Q: What does r²SCAN give for an O atom (bonded to 3 In and 1 Zn; 3.63 Å from the defect) at an O vacancy (charge 0; the missing O was bonded to 2 Ga and 1 Zn; nearest metals Zn at 1.5 Å, Ga at 1.5 Å, Ga at 2.6 Å, In at 3.3 Å and In at 3.8 Å) in a-InGaZnO4 at a low density of 5.24 g/cm³ (remark: such values missed their lab check; a learned potential made the glass; includes a lasting rearrangement of the glass)?
A: The ¹⁷O quadrupole coupling constant (C_Q) is 3.63 MHz and the EFG asymmetry parameter η is 0.70.